DFT results

DFT (r2SCAN) run on CaSnTeO6 (No. 163), (10-10)-oriented surface, Sn (out of SnTe) termination above 2 O, 2 O, Te (out of SnTe) and 2 O, from the bulk band edges finished: electron affinity (EA) = 2.07 eV
DFT (r2SCAN) run on magnesia (No. 225), complex formed by a titanium-for-magnesium substitution and a fluorine-for-oxygen substitution finished: lowest total energy found for defects 3.64 Å apart minus that of the nearest pair in the +3 charge state = -0.52 eV, lowest total energy found for defects 4.7 Å apart minus that of the nearest pair in the +3 charge state = -0.56 eV
DFT (r2SCAN) run on monoclinic hafnium dioxide, complex formed by a magnesium-for-hafnium substitution and a calcium-for-hafnium substitution (remark: Ca_Hf–Mg_Hf(-4) may not be converged) finished: metastable (-3/-4) transition level above the valence band = 1.22 eV
r2SCAN with HSE06 band edges run on GaVO4 (Cmcm), V vacancy (remark: further charges may be stable) finished: ZPL (h⁺ capture at q = -1) = 2.55 eV, lattice relaxation energy for hole capture by the -1 charge state = 1.25 eV, mean energy of the phonons coupled to hole capture by a centre of charge -1 = 53 meV, lower bound on the Huang–Rhys factor S for hole capture in charge state -1 = 23.6, classical NMP hole-capture barrier (initial charge state -1) = 0.34 eV, free-to-bound emission peak (radiative hole capture, initial q = -1) = 1.30 eV
r2SCAN with HSE06 band edges run on CaAl4S7 (No. 31), sulfur-on-aluminum antisite defect, site 4b at 0.12 0.65 0.22 (remark: further charges may be stable) finished: PL FWHM (300 K, electron capture, initial charge 0) = 0.48 eV
r2SCAN with HSE06 band edges run on Mg2Te2O7 (No. 8), chlorine-for-oxygen substitution, site 4b at 0.39 0.19 0.68, in equilibrium with the phases into which the crystal would decompose finished: midgap formation energy = 2.14 eV
r2SCAN with HSE06 band edges run on Ca3Ge2P4 (P21/c), Ge vacancy, site 4e at 0.21 0.63 0.03, in the growth that favours it most finished: formation energy E_f of the defect with charge +2 for a Fermi level at the top of the valence band = 0.33 eV, formation energy E_f of the defect with charge 0 for a Fermi level at the top of the valence band = 1.50 eV, formation energy E_f of the defect with charge -3 for a Fermi level at the top of the valence band = 4.96 eV, formation energy E_f of the defect with charge -4 for a Fermi level at the top of the valence band = 6.39 eV
DFT (r2SCAN) run on Fe5Al6 (No. 71), (001)-oriented surface, Fe termination above 2 Al finished: specific surface energy = 1.85 J/m²